{"compound": "a-HfO₂ (6.7 OH/nm²)", "system": "reaction O-H* + MoOF4 → O-MoF4(OH)*, 1.19 nm² cell", "method": "r2SCAN+rVV10", "remark": "one patch of a glass that a learned potential made; other bonds change too; the saddle may be that of another motion", "QTAIM charge of the reacting Mo atom at the transition state [e]": 3.09}
{"compound": "CF₂ on hydroxyl-covered wurtzite ZnO(0001), bridging OH density 5.6 nm⁻²", "system": "coverage 0.92 per nm², intact", "method": "HSE06-D3//r2SCAN+rVV10", "remark": "not checked against measurements; the slab has an unscreened polarization field; at best metastable, as a reacted form is lower in r2SCAN+rVV10; a bond of the surface opens", "Ead (negative values indicate attraction to the surface) [eV]": -2.39}
{"compound": "monoclinic ZrO₂", "system": "Ru_Zr center, net spin 1 μB at charge -1 and 0 μB at charge -2", "method": "DD-r2SCAN", "(-1/-2) charge transition level above the VBM [eV]": 4.43, "(-1/-2) charge transition level below the CBM [eV]": 1.58}
{"compound": "AlRu", "space_group": "No. 221", "system": "Pt diffusing by the vacancy mechanism, on Ru's site, paired with a vacancy of Ru, rich limits set by the pure elements or spontaneous vacancies, ignoring other compounds", "method": "r2SCAN meta-GGA", "remark": "this method missed its lab check; diffusion in real samples may be far faster", "Q with thermal equilibrium vacancies (Ru-rich limit) [eV]": 3.97, "Q with thermal equilibrium vacancies (Al-rich limit) [eV]": 2.54}
{"compound": "the reaction Ru(C6H6)(tmm)(g) + 10/3 HCHO(g) → Ru(s) + 5 C2H2(g) + 10/3 CO(g) + 13/3 H2(g)", "system": "tmm: trimethylenemethane", "method": "ωB97M-V with measured sublimation enthalpies", "remark": "this method missed its lab check", "enthalpy change of the reaction at 298 K [eV]": 8.82}
{"compound": "3C-SiC", "space_group": "No. 216", "system": "Crᵢ center", "method": "r2SCAN with HSE06 band edges", "remark": "a lower state may be missing; less sure for a partly filled d or f shell; an unsure finite-size correction", "(+3/+2) charge transition level above the VBM [eV]": 0.40, "(+3/+2) charge transition level below the CBM [eV]": 1.82}
{"compound": "ordered Hf₀.₅Zr₀.₅O₂", "space_group": "No. 7", "system": "Hᵢ-V_Zr complex, polar orthorhombic phase, Hf and Zr in alternate (001) planes, charge -3, atom: Hf with 7 O at 1.99 to 2.29 Å, 3.4 Å from the defect", "method": "HSE06 ΔSCF on r2SCAN geometries", "remark": "such values missed their lab check, which had only other elements; the frozen core may make Hf's shifts 10 to 20% too large", "Hf 4f BE shift vs. pristine crystal [eV]": -0.76}
{"compound": "the gas-phase dissociation MnI(CO)⁺ → MnI + CO⁺", "method": "ωB97M-V//ωB97X-D3(BJ)", "remark": "not checked against measurements; unsure, as CCSD(T) disagrees", "dissociation energy D_0 [eV]": 7.80}
{"compound": "bare copper(111)", "system": "reaction [C6H6N]* + Hf(OiPr)4 → OiPr* + [C6H6N]Hf(OiPr)3 (Hf(OiPr)4 = tetraisopropoxohafnium) at a full inhibitor layer of aniline (bound by aniline → C6H6N* + ½ H2; 5.4 per nm²), 1.48 nm² cell, gas at 10 Pa", "method": "transition-state theory on rev-vdW-DF2//r2SCAN+rVV10", "remark": "not checked against measurements; a surface atom is drawn up, over an unknown barrier; with estimated vibrations", "Ea,des of the gaseous product at 250 °C (Arrhenius) [eV]": 1.47, "decadic logarithm of the rate constant for release of the gaseous product from the surface in s⁻¹ at 250 °C": 5.1}
{"compound": "amorphous In-Ga-Zn oxide (In:Ga:Zn = 4:1:1)", "system": "In atom (bonded to 6 O; 3.93 Å from the defect) at an O vacancy (charge +2; the missing O was bonded to 3 In and 1 Zn; nearest metals In at 2.4 Å, In at 2.4 Å, In at 2.5 Å, Zn at 2.5 Å and Zn at 3.2 Å)", "method": "r2SCAN meta-GGA", "remark": "such values missed their lab check, which had only other elements; a learned potential made the glass", "C_Q (e²qQ/h) of ¹¹⁵In [MHz]": 182, "quadrupolar asymmetry": 0.84}
{"compound": "near-interface W_Ga plus H in an a-SiO₂/a-InGaZnO₄ stack", "system": "6.1 Å into the amorphous InGaZnO4 from interface 1", "method": "HSE06 hybrid DFT", "remark": "one site in one model; includes a wider rearrangement of the stack; an unsure charge correction; the passivant doesn't stay bonded at the defect; not checked against measurements", "binding energy of H relative to a free H atom (positive if bound), charge state +3 before and after binding [eV]": 2.68, "detachment energy of hydrogen as a free atom when the Fermi level lies at the valence band edge of amorphous InGaZnO₄ [eV]": 5.15, "energy gain on capture of a free H atom (positive if bound), Fermi level at the centre of the a-InGaZnO₄ gap [eV]": 3.84, "energy released on binding a free H atom, with the Fermi level at the conduction-band minimum of amorphous InGaZnO₄ [eV]": 2.68}
{"compound": "amorphous Ga₂O₃", "system": "O atom (neighbours Ga at 1.91 Å (which has 4 O), Ga at 1.91 Å (4 O), Ga at 1.99 Å (5 O), Ga at 2.23 Å (5 O)), defect-free, quenched sample 3, 1 eV broadening, energy scale calibrated to ZnO's measured peak", "method": "LAK with a full core hole on r2SCAN geometries", "remark": "such values missed their lab check; a learned potential made the glass", "O K-edge onset energy (σ = 0.25 Mb) [eV]": 533.21, "centroid energy of the O K-edge absorption spectrum between 528 and 548 eV [eV]": 538.98, "photon energy of the 1st of 3 absorption maxima at the oxygen K edge [eV]": 534.6, "energy of the 2nd of 3 peaks in the O K-edge XANES [eV]": 537.9, "position of the 3rd of 3 oxygen K-edge X-ray absorption peaks [eV]": 543.9}
{"compound": "a-SiO₂ with 4.1 OH/nm²", "system": "reaction O-H* + Si(nPr)(OMe)3 → O-Si(nPr)(OMe)2* + MeOH (first ligand exchange), 1.45 nm² cell", "method": "r2SCAN+rVV10", "remark": "one patch of a glass that a learned potential made", "qB(reacting H, TS) [e]": 0.66, "qB(reacting Si, TS) [e]": 3.19}
{"compound": "alpha-Al₂O₃", "space_group": "No. 167", "system": "Ta_Al center", "method": "HSE06 hybrid DFT", "d_min(Ta–O), q = -1 [Å]": 2.10, "Ta displacement from the ideal lattice site, charge state -1 [Å]": 0.02, "d_min(Ta–O), q = -2 [Å]": 2.09, "Ta displacement from the ideal lattice site, charge state -2 [Å]": 0.18}
{"compound": "N₂H₄* → 2 NH₂* on F-precovered Mo(110) (10.7 F/nm²)", "system": "1.12 nm² cell", "method": "harmonic transition-state theory on rev-vdW-DF2", "remark": "this method missed its lab check on clean surfaces' barriers; the layer has a lower arrangement that the search missed; any barrier to entering the layer is left out", "log10 γ (reaction probability per gas-phase collision with the surface, no blocking by the layer, 300 °C)": 0.0}
{"compound": "amorphous InGaZnO₄ cooled from the melt at 270 K/ps", "system": "H atom (of a hydroxyl; nearest O at 0.975 and 2.21 Å; its O has Zn at 2.08 Å (which has 5 O), Zn at 2.11 Å (4 O), In at 2.19 Å (5 O)) at interstitial H (charge +1; as a hydroxyl; nearest metals Zn at 2.5 Å, Zn at 2.5 Å, In at 2.7 Å, Ga at 3.0 Å and Ga at 3.0 Å)", "method": "HSE06 on r2SCAN geometries", "remark": "such values missed their lab check, which had only other elements; a learned potential made the glass", "nuclear quadrupole coupling constant C_Q of ²H [MHz]": 0.271, "quadrupolar asymmetry": 0.04}